DFT (r2SCAN) run on Sb at the Σ17 (530)[001] symmetric tilt grain boundary in bcc Mo, substituting on the most compressed Mo site, one solute atom per 0.87 nm² (remark: this method missed its lab check) finished: E_seg vs. substitutional solute in bulk Mo (E_seg < 0: segregation favored) = -0.23 eV
DFT (r2SCAN) run on In at the Mo(110)/α-quartz SiO2(0001) coincidence interface with O-terminated SiO2, one solute atom per 1.19 nm², matched at 17:6 surface cells, rotated by 4.7°, SiO2 strained by -0.9% and -4.3% (remark: not checked against measurements; an idealized interface, with no sites tried inside the SiO2; the partner has distorted) finished: min E_seg vs. substitutional solute in bulk Mo (E_seg < 0: segregation favored) = -0.88 eV
DFT (PBEsol) run on Au segregated to the coincidence interface between Mo(110) and body-centered cubic Ta(110), one solute atom per 0.63 nm², matched at 9:8 surface cells, rotated by 19.5°, Ta strained by 1.1% and 1.1% (remark: not checked against measurements; an idealized interface, with no sites tried inside the Ta; an atom of the conductor has entered the other material) finished: min E_seg vs. substitutional solute in bulk Mo (E_seg < 0: segregation favored) = -0.91 eV
DFT (r2SCAN) run on Sn at the Mo(110)/Si-terminated 3C-SiC(111) coincidence interface, substituting for Mo 3.1 Å from the interface plane, one solute atom per 0.84 nm², matched at 6:5 surface cells, rotated by 19.5°, SiC strained by 2.3% and 0.2% (remark: not checked against measurements; an idealized interface, with no sites tried inside the SiC) finished: E_seg vs. substitutional solute in bulk Mo (E_seg < 0: segregation favored) = -0.17 eV
DFT (r2SCAN) run on S at the coincidence interface of Mo(110) with N-terminated WC-type TaN(0001), most stable interstitial site, one solute atom per 1.05 nm², matched at 15:14 surface cells, rotated by 0.4°, TaN strained by 1.4% and -0.7% (remark: not checked against measurements; an idealized interface, with no sites tried inside the TaN) finished: E_seg vs. substitutional solute in bulk Mo (E_seg < 0: segregation favored) = -0.72 eV
DFT (r2SCAN) run on Rh at the coincidence interface of Mo(001) with TiN(001), substituting for Mo 1.8 Å from the interface plane, one solute atom per 0.79 nm², matched at 8:9 surface cells, rotated by 45°, TiN strained by -0.7% and -0.7% (remark: not checked against measurements; an idealized interface, with no sites tried inside the TiN) finished: E_seg vs. substitutional solute in bulk Mo (E_seg < 0: segregation favored) = -2.61 eV